DFT results

When an In atom (bonded to 4 O at 2.03 to 2.08 Å) in low-density a-InGaZnO4 model with ρ = 4.75 g·cm⁻³ (quenched, defect-free, sample ID 6) is calculated with HSE06 on r2SCAN geometries (remark: such values missed their lab check, which had only other elements; a learned potential made the glass; the sign means little, as η is near 1), the indium-115 quadrupolar coupling C_Q is -107 MHz.
When an In atom (bonded to 6 O; to 5 O without the defect; 3.85 Å from the defect) at interstitial H (charge -1; as H on metal; nearest metals Zn at 1.6 Å, In at 1.8 Å, In at 3.2 Å, In at 3.4 Å and Ga at 3.5 Å) in In-Ga-Zn oxide (amorphous, 2:1:1 metal atomic ratio) is calculated with HSE06 on r2SCAN geometries (remark: such values missed their lab check, which had only other elements; a learned potential made the glass; usually not the lowest form at this charge; includes a lasting rearrangement of the glass), the indium-115 quadrupolar coupling C_Q is 179 MHz.
We ran LAK on r2SCAN geometries on an In atom (bonded to 5 O at 2.02 to 2.25 Å) in amorphous In-Ga-O with In:Ga = 3:1 (quenched, defect-free, sample ID 3) (remark: such values missed their lab check, which had only other elements; a learned potential made the glass; the sign means little, as η is near 1) and found that its indium-115 quadrupolar coupling C_Q is -256 MHz.
We ran HSE06 on r2SCAN geometries on an In atom (bonded to 6 O at 2.12 to 2.37 Å) in amorphous In-Zn-O with In:Zn = 1:1 (quenched, defect-free, sample ID 2) (remark: such values missed their lab check, which had only other elements; a learned potential made the glass) and found that its indium-115 quadrupolar coupling C_Q is -169 MHz.
When an In atom (bonded to 6 O at 2.14 to 2.24 Å) in In-Ga-Zn oxide (amorphous, 3:1:2 metal atomic ratio) (quenched, defect-free, sample ID 2) is calculated with LAK on r2SCAN geometries (remark: such values missed their lab check, which had only other elements; a learned potential made the glass), the indium-115 quadrupolar coupling C_Q is 135 MHz.
We ran LAK on r2SCAN geometries on an In atom (bonded to 6 O; 3.11 Å from the defect) at interstitial H (charge -1; as H on metal; nearest metals In at 1.8 Å, Ga at 2.2 Å, Ga at 2.7 Å, Zn at 3.1 Å and In at 3.1 Å) in In-Ga-Zn oxide (amorphous, 1:2:1 metal atomic ratio) (remark: such values missed their lab check, which had only other elements; a learned potential made the glass; usually not the lowest form at this charge) and found that its indium-115 quadrupolar coupling C_Q is -170 MHz.
When an In atom (bonded to 6 O at 2.09 to 2.31 Å) in In-Ga-Zn oxide (amorphous, 1:1:2 metal atomic ratio) (quenched, defect-free, sample ID 1) is calculated with LAK on r2SCAN geometries (remark: such values missed their lab check, which had only other elements; a learned potential made the glass; the sign means little, as η is near 1), the indium-115 quadrupolar coupling C_Q is 217 MHz.
When an In atom (neighbours O at 2.07, 2.08, 2.10 and 2.13 Å; nearest metal Ga at 3.12 Å; 2.49 Å from the defect) at interstitial H (charge +1; as a hydroxyl; nearest metals Zn at 2.4 Å, In at 2.5 Å, Zn at 2.5 Å, In at 2.6 Å and In at 2.6 Å) in In-Ga-Zn oxide (amorphous, 4:2:3 metal atomic ratio) is calculated with r2SCAN meta-GGA (remark: such values missed their lab check, which had only other elements; a learned potential made the glass), the indium-115 quadrupolar coupling C_Q is 183 MHz and the η_Q is 0.56.
When an In atom (bonded to 5 O at 2.07 to 2.36 Å) in In-Ga-Zn oxide (amorphous, 10:1:1 metal atomic ratio) (quenched, defect-free, sample ID 3) is calculated with LAK on r2SCAN geometries (remark: such values missed their lab check, which had only other elements; a learned potential made the glass), the indium-115 quadrupolar coupling C_Q is -130 MHz.
When an In atom (bonded to 5 O at 2.04 to 2.20 Å) in amorphous In2O3 (defect-free, quenched sample 1) is calculated with HSE06 on r2SCAN geometries (remark: such values missed their lab check, which had only other elements; a learned potential made the glass), the indium-115 quadrupolar coupling C_Q is -241 MHz.
When an In atom (bonded to 6 O; 3.99 Å from the defect) at an O vacancy holding two H (charge +2; as one H on metal and a hydroxyl; the missing O was bonded to 2 In and 1 Ga; nearest metals Ga at 1.9 Å, In at 2.3 Å, In at 2.3 Å, Ga at 3.6 Å and In at 3.7 Å) in amorphous In-Ga oxide (In:Ga = 1:1) is calculated with HSE06 on r2SCAN geometries (remark: such values missed their lab check, which had only other elements; a learned potential made the glass; the sign means little, as η is near 1), the indium-115 quadrupolar coupling C_Q is 182 MHz.